DFT results

HfTiAu2 (P4mm), -2.25% biaxial strain in the (001) plane
functional: optB88-vdW
D(E) averaged from about 0.2 eV below to about 0.2 eV above EF: 0.518 states/eV per atom
average Fermi velocity: 4.535 10⁵ m/s
elastic strain energy: 9.468 meV/atom
direction-averaged in-plane stress σip (positive for tension): -3.545 GPa

WSiO4 (I41md), on the lattice of RuWO4
functional: HSE12s
remark: doubtful
calculated electronic band gap: 1.07 eV

TiHfNS (P6_3mc)
functional: GGA-PBEsol
room-temperature resistivity: 20.8 μΩ cm

Pd7Ni2 (Fmmm)
functional: GGA-PBEsol
volume per atom: 13.8 Å3/atom